Calculated properties

## monoclinic HfO2 (P21/c), S on O's site next to interstitial H, on the O site with 3 Hf neighbours at a mean 2.08 Å, net spin 0 μB at charge +3 and 1 μB at charge +2
HSE06 results
remark: it has rearranged away from the named sites; one charge is never the lowest (negative U); such barriers missed their lab check, and real ones can be far lower
activation barrier for capture of an electron at charge +3, Marcus model: 0.11 eV

## rutile TiO2 (P42/mnm), Ru on Ti's site, net spin 3 μB at charge +1 and 2 μB at charge 0, in a metastable form at charge +1
DD-r2SCAN results
remark: depends on the cell's size; such barriers missed their lab check, and real ones can be far lower
activation barrier for capture of an electron at charge +1, Marcus model: 0.26 eV

## cubic yttrium(III) oxide (Ia-3), Sb-on-Y substitution (SbY), yttrium site having 6 oxygen neighbours, mean distance 2.28 Å, excess of spin-up over spin-down worth 0 μB at charge -2 and 1 μB at charge -3
HISS results
remark: it has rearranged away from the named sites; one charge is never the lowest (negative U); one vibration describes it poorly; the host also self-traps holes; from an extrapolated curve; such barriers missed their lab check, and real ones can be far lower
ΔE_b for h⁺ capture (Marcus), initial charge state -3: 2.03 eV

## alpha-Al2O3 (R-3c), interstitial Pt, net spin 1 μB at charge +3 and 0 μB at charge +2
HSE06 results
remark: the same atoms are lower as another defect; such barriers missed their lab check, and real ones can be far lower
activation barrier for capture of an electron at charge +3, Marcus model: 2.22 eV
height of the crossing point above the initial-state minimum in the configuration coordinate diagram, hole capture at q = +2: 0.28 eV
ΔE_b for h⁺ capture (Marcus), initial charge state +2: 0.20 eV

## bixbyite indium sesquioxide, Os-on-In substitution (OsIn), In sublattice position coordinated by 6 O atoms, mean separation 2.19 Å, total spin magnetization 2 μB (charge state +3), 3 μB (charge state +2), metastable state of the +2 defect
DD-r2SCAN results
remark: such barriers missed their lab check, and real ones can be far lower
activation barrier for capture of an electron at charge +3, Marcus model: 0.29 eV

## diamond (carbon), Mg–H complex (Mg_C–H_i), N↑ − N↓ equivalent to 2 μB at q = +1 and 1 μB at q = 0
r2SCAN results
remark: from an extrapolated curve; such barriers missed their lab check, and real ones can be far lower
ΔE_b for h⁺ capture (Marcus), initial charge state 0: 0.83 eV

## beta-Ga2O3 (C2/m), N on O's site next to interstitial H, on the O site with 3 Ga neighbours at a mean 1.87 Å, net spin 1 μB at charge +1 and 0 μB at charge 0, in a metastable form at charge +1
HSE06 results
remark: one charge is never the lowest (negative U); from an extrapolated curve; such barriers missed their lab check, and real ones can be far lower
activation barrier for capture of an electron at charge +1, Marcus model: 1.32 eV

## zincblende gallium(III) arsenide, Os-on-Ga substitution (OsGa), N↑ − N↓ equivalent to 1 μB at q = 0 and 2 μB at q = -1
HISS results
remark: the spin is unsure; such barriers missed their lab check, and real ones can be far lower
activation barrier for capture of an electron at charge 0, Marcus model: 0.08 eV
ΔE_b for h⁺ capture (Marcus), initial charge state -1: 1.99 eV

## diamond cubic Si (Fd-3m), Ir on Si's site, net spin 1 μB at charge 0 and 0 μB at charge -1
HSE06 results
remark: such barriers missed their lab check, and real ones can be far lower
activation barrier for capture of an electron at charge 0, Marcus model: 0.00 eV
ΔE_b for h⁺ capture (Marcus), initial charge state -1: 0.98 eV

## monoclinic ZrO2 (P21/c), interstitial O, net spin 0 μB at charge 0 and 1 μB at charge -1
HSE06 results
remark: a lower electronic state was found; one charge is never the lowest (negative U); one vibration describes it poorly; the host also self-traps holes; from an extrapolated curve; such barriers missed their lab check, and real ones can be far lower
ΔE_b for h⁺ capture (Marcus), initial charge state -1: 0.01 eV

## quartz (silicon dioxide) (P3_221), P–Sn complex (PSi–SnSi), N↑ − N↓ equivalent to 0 μB at q = +1 and 1 μB at q = 0
DD-r2SCAN results
remark: one vibration describes it poorly; such barriers missed their lab check, and real ones can be far lower
ΔE_b for h⁺ capture (Marcus), initial charge state 0: 2.27 eV

## wurtzite aluminum nitride (P6_3mc), Ca–vacancy complex (CaAl–VN), N↑ − N↓ equivalent to 0 μB at q = 0 and 1 μB at q = -1
HSE06 results
remark: such barriers missed their lab check, and real ones can be far lower
activation barrier for capture of an electron at charge 0, Marcus model: 0.01 eV

## wurtzite gallium(III) nitride (P6_3mc), P–vacancy complex (PN–VGa), N↑ − N↓ equivalent to 0 μB at q = -1 and 1 μB at q = -2
HISS results
remark: the same atoms are lower as another defect; a lower electronic state was found; other motions may carry the capture; such barriers missed their lab check, and real ones can be far lower
ΔE_b for h⁺ capture (Marcus), initial charge state -2: 0.34 eV

## 3C-silicon carbide, Co-on-Si substitution (CoSi), overall spin moment 1 μB when the defect charge is 0, 2 μB when it is -1, metastable arrangement when it is -1
r2SCAN results
remark: the carrier changes its orbital on the way; such barriers missed their lab check, and real ones can be far lower
activation barrier for capture of an electron at charge 0, Marcus model: 0.00 eV
ΔE_b for h⁺ capture (Marcus), initial charge state -1: 0.84 eV